Simulation summary

formula  space group  system  theory  remark  isotropic ¹⁷⁷Hf hyperfine coupling a [MHz]  axial ¹⁷⁷Hf hyperfine coupling b (A∥ = a + 2b) [MHz]
monoclinic HfO2  P21/c  In on Hf's site next to a vacancy of O, charge +2, spin 1/2, on the O site with 3 Hf at a mean 2.08 Å, about C1 symmetry, nucleus: Hf with 7 O at 2.04 to 2.27 Å, 2.27 Å from the atom with the most spin  DD-PBE0 on HSE06 geometries  the isotropic part lacks core polarization  -16.9  -0.71